Within PBEsol, CaPtTe (space group I41md) is found to have a DOS within ~0.2 eV of EF of 0.339 states/eV per atom, a Voigt–Reuss–Hill shear modulus of 15.98 GPa, an E_Hill of 44.80 GPa, an elastic modulus C11 of 96.57 GPa, an elastic modulus C12 of 49.97 GPa and an elastic modulus C13 of 66.04 GPa.
TaGeSi (space group Fdd2) (on the lattice of MoGeSi) was studied in GAM, where its DOS within ~0.2 eV of EF equals 0.302 states/eV per atom.
Within MS0, IrAgCuGa (space group F-43m) (on the lattice of IrPdCuGa) is found to have a DOS within ~0.2 eV of EF of 0.346 states/eV per atom and an avg. Fermi velocity vF of 7.703 10⁵ m/s.
Within HISS, CaCuIn2 (space group Cmcm) (pressurized to 0.5 GPa) is found to have a DOS within ~0.2 eV of EF of 0.244 states/eV per atom.
Hf2Ti2CN3 (space group Pmmm) was studied in OFR2, where its DOS within ~0.2 eV of EF equals 0.345 states/eV per atom.
Within r2SCAN+SOC, ScPtPd2 (space group P4/mmm) is found to have a DOS within ~0.2 eV of EF of 0.665 states/eV per atom and an avg. Fermi velocity vF of 3.843 10⁵ m/s.
Sc2RuPd (space group P4/mmm) (at the lattice parameters of Sc2RuNi) was studied in BEEF-vdW, where its DOS within ~0.2 eV of EF equals 0.323 states/eV per atom.
Within r2SCAN, Fe2Pt3Mn (space group C2/m) (remark: not the ground state) is found to have a DOS within ~0.2 eV of EF of 0.603 states/eV per atom, a spin polarization ratio near the Fermi energy of -50.59 % and a maximum local spin moment of 4.034 μ_B.
SrZn2GaGe (space group I4mm) was studied in PBEsol+D3(BJ), where its DOS within ~0.2 eV of EF equals 0.230 states/eV per atom.
Nb3In (space group Cmmm) was studied in LAK, where its DOS within ~0.2 eV of EF equals 0.884 states/eV per atom.
VNb2Pt (space group P42/mmc) was studied in HSE06, where its DOS within ~0.2 eV of EF equals 0.518 states/eV per atom, its spin polarization ratio near the Fermi energy equals 7.12 % and its maximum local spin moment equals 1.179 μ_B.
Within r2SCAN, TaV2N3 (space group R32) is found to have a DOS within ~0.2 eV of EF of 0.075 states/eV per atom.
famatinite Cu3SbS4 (+2% [100] uniaxial strain, lateral dimensions fixed) was studied in r2SCAN, where its DOS within ~0.2 eV of EF equals 0.169 states/eV per atom, its strain energy per atom equals 2.439 meV atom⁻¹ and its σ_uniaxial (tensile > 0) equals 1.958 GPa.
Within r2SCAN, LaPdSi (space group I41md) (+2.25% [110] uniaxial strain, lateral dimensions fixed) is found to have a DOS within ~0.2 eV of EF of 0.588 states/eV per atom, a strain energy per atom of 4.584 meV atom⁻¹ and a σ_uniaxial (tensile > 0) of 2.870 GPa.
WRu5 (space group P-62m) was studied in HISS, where its DOS within ~0.2 eV of EF equals 0.564 states/eV per atom.
PdAuIn2 (space group P4/mmm) (at the lattice parameters of PdNiIn2) was studied in MS2, where its DOS within ~0.2 eV of EF equals 0.241 states/eV per atom and its avg. Fermi velocity vF equals 11.35 10⁵ m/s.